We ran r2SCAN on the Ag1 F4 Na1 (112) surface [#140] (F-terminated, with 2 F beneath, from the bulk band edges) and found that its IP is 9.2 eV.